Simulation summary

post-perovskite MgSiO₃, +1% uniaxial strain parallel to [010]; RS-DDH; calculated direct band gap 8.215 eV [lab value: unstrained MgSiO3 (enstatite, Pbca): band gap = 8.8 eV (300 K, normal-incidence specular reflectance)]
CdHg2In3Sb3S3 (space group Cm); DFT-HSE06; calculated direct band gap 0.360 eV
K₂PtSe₂ (space group Immm, orthorhombic); LAK; calculated direct band gap 1.933 eV
BeCdO2 (space group I-42d); GLLB-SC; calculated direct band gap 3.091 eV